Simulation summary

Compound & Space group & Case & Theory & Result \\
\hline
titanium nickel germanide Ti$_{2}$Ni$_{3}$Ge & P6$_{3}$/mmc, No. 194 & - & r²SCAN & average formation energy E$_{f}$ for a vacancy set 1.71 eV \\
Bi$_{2}$SeS$_{2}$ & Pnma, No. 62 & - & DD-r2SCANH with spin-orbit coupling & E$_{g}$^dir − E$_{g}$ (DD-r2SCANH) 0.00 eV \\
Mg$_{2}$Pb$_{2}$As$_{3}$P & C2, No. 5 & - & r2SCAN+rVV10 & formation enthalpy -0.23 eV/atom \\
Na$_{4}$OBr$_{2}$ & I4/mmm, No. 139 & gap: G0W0 & G0W0 from r2SCAN & calculated G0W0 direct quasiparticle gap 4.59 eV \\
rubidium indium telluride RbInTe$_{2}$ & I4/mcm, No. 140 & tellurium vacancy & r2SCAN+rVV10, against HSE06's band edges & donor ionization energy ΔE$_{D}$ from the conduction band edge 1.22 eV; energy of the defect's acceptor level (E$_{VBM}$ = 0) 1.69 eV; depth ΔE of the deepest defect level from the closer of E$_{c}$ and E$_{v}$ 0.62 eV \\
rhodium boride Rh$_{7}$B$_{3}$ & P6$_{3}$mc, No. 186 & - & r²SCAN & bulk modulus B 258 GPa \\
BaGa4O7 & C2/c & - & HSE06 & formation enthalpy -2.18 eV/atom \\
palladium bismuth telluride Pd$_{2}$BiTe & P$\bar{6}$m2, No. 187 & (11$\bar{2}$2) slab & r2SCAN+rVV10 & vacuum work function 4.47 eV \\
gallium vanadium oxide GaV$_{3}$O$_{9}$ & C2/c, No. 15 & neutral vanadium vacancy & r2SCAN+U & ΔM$_{tot}$ per vacancy 1 μ_B \\
olivine lithium cobalt arsenate & - & - & r2SCAN+rVV10 & average volume per atom 10.6 Å³ per atom \\
strontium aluminum arsenide SrAl$_{2}$As$_{2}$ & P6$_{3}$/mmc, No. 194 & - & r²SCAN & shear modulus G 43 GPa; Young's modulus E 104 GPa \\
zinc nickel sulfide ZnNi$_{2}$S$_{4}$ & Fd$\bar{3}$m, No. 227 & neutral zinc vacancy & r²SCAN & ΔM$_{tot}$ per vacancy -2 μ_B \\
barium zinc antimonide Ba$_{2}$ZnSb$_{2}$ & Ibam, No. 72 & - & a learned potential, on slabs that it relaxed and DFT didn't & average surface energy of the equilibrium crystal shape from slabs relaxed with a machine-learned potential rather than DFT 0.54 J/m^2; relative area of the predominant {hkl} family on the equilibrium crystal shape (ECS), from MLIP-optimized slabs without DFT reoptimization 32 %; flatness of the Wulff polyhedron based on surface slabs relaxed only with a machine-learned force field 1.25; elongation of the Wulff polyhedron based on surface slabs relaxed by a machine-learned force field instead of DFT 1.16; Wulff particle sphericity Ψ (surface slabs relaxed by a machine-learning force field, not DFT) 0.90 \\
intermetallic NdZnGa$_{3}$ & I$\bar{4}$m2, No. 119 & - & r²SCAN & formation enthalpy -0.54 eV/atom \\
GeSiSe$_{4}$ & I$\bar{4}$, No. 82 & - & r²SCAN & bulk modulus B 22 GPa \\
kesterite-type Cu$_{2}$ZnGeTe$_{4}$ & - & nickel at an interstitial site & r2SCAN, against HSE06's band edges & donor ionization energy ΔE$_{D}$ from the conduction band edge 0.25 eV; depth ΔE of the deepest defect level from the closer of E$_{c}$ and E$_{v}$ 0.25 eV \\